Calculations on O [P4$_{2}$/mnm, tetragonal] (at 6 GPa) with rev-vdW-DF2 yield an optical reflectivity at a wavelength of 589 nm of 4.536 %, a real part of the complex refractive index at 589 nm of 1.541, an extinction coefficient at 589 nm of 0.005, a real part of the complex refractive index at 193 nm of 1.899 and an extinction coefficient at 193 nm of 1.047. Experimentally, O2 (solid) at ambient pressure has a refractive index of 1.25 (4 K).
With PBEsol, we obtain for SnCdSTe [I-4m2, tetragonal] an optical reflectivity at a wavelength of 589 nm of 55.68 %, a real part of the complex refractive index at 589 nm of 3.632, an extinction coefficient at 589 nm of 3.365, a real part of the complex refractive index at 193 nm of 1.359 and an extinction coefficient at 193 nm of 1.858.
Calculations on TaFeLaBaO$_{6}$ [I-4, tetragonal] with r²SCAN yield an optical reflectivity at a wavelength of 589 nm of 12.44 %, a real part of the complex refractive index at 589 nm of 2.058, an extinction coefficient at 589 nm of 0.221, a real part of the complex refractive index at 193 nm of 2.317 and an extinction coefficient at 193 nm of 1.257.
With PBEsol, we obtain for NbCo3Ge2 [P63/mmc] an optical reflectivity at a wavelength of 589 nm of 55.11 %, a real part of the complex refractive index at 589 nm of 4.105, an extinction coefficient at 589 nm of 3.243, a real part of the complex refractive index at 193 nm of 2.247 and an extinction coefficient at 193 nm of 2.274.